crystal & system & functional & remark & areal density of contacts from the film's Zr to the electrode's N [per nm²] & shortest length of contacts from the film's Zr to the electrode's N [Å] & mean length of contacts from the film's Zr to the electrode's N [Å] & areal density of contacts from the film's Zr to the electrode's Ti [per nm²] & shortest length of contacts from the film's Zr to the electrode's Ti [Å] & mean length of contacts from the film's Zr to the electrode's Ti [Å] \\
\hline
zero-bias junction of FE Hf$_{0.5}$Zr$_{0.5}$O$_{2}$(001) (Pca2_1) with N-terminated TiN(111) on both sides & 4 cation planes thick, ordered alloy, rock-salt TiN strained to fit the film, abrupt single-domain model, polarization counted from cubic fluorite, polarity named as it started, at the interface that the polarization points toward & r2SCAN+rVV10 & not checked against measurements; the film didn't stay uniform, so its phase and any polarization are only the starting ones; an electrode reconstructed; the film reconstructed here & 7.6 & 2.27 & 2.49 & 11.4 & 3.13 & 3.45 \\